DFT results

zinc-blende AlAs (F-43m), Cl substituting for As, 1 in 27 by GGA-PBEsol (remark: doubtful) → substitution energy 1.53 eV
orthorhombic Nb5Ge2Sb (Fmmm), arsenic on the antimony site (As_Sb), 1/4 substitution by TM (remark: doubtful: it includes the strain energy of another functional's geometry) → substitution energy -0.64 eV
monoclinic TiPt4Ni3Si8 (Pm), cobalt on the platinum site (Co_Pt) (site 2 of 4), 1/8 substitution by optPBE-vdW (remark: doubtful: it includes the strain energy of another functional's geometry) → substitution energy 0.46 eV
monoclinic LaScNiS3 (P21/m), chlorine on the sulfur site (Cl_S) (4-fold site), 1/12 substitution by r²SCAN → substitution energy 0.52 eV
tetragonal Nb5Se4 (I4/m), lead on the niobium site (Pb_Nb) (7-fold site), 1/15 substitution by PET-OMat-S (machine-learned potential) → substitution energy 2.80 eV
tetragonal MgTaN2 (I41/amd), carbon on the nitrogen site (C_N), 1/16 substitution by r²SCAN → substitution energy 2.08 eV
rhombohedral InBiO2 (R-3m), cadmium on the indium site (Cd_In), 1/7 substitution by OFR2 (remark: doubtful: it includes the strain energy of another functional's geometry) → substitution energy 1.06 eV
tetragonal MgCdSi2P4 (I-4), boron on the silicon site (B_Si) (site 1 of 2), 1/8 substitution by MACE-MPA-0 (machine-learned potential) → substitution energy 1.23 eV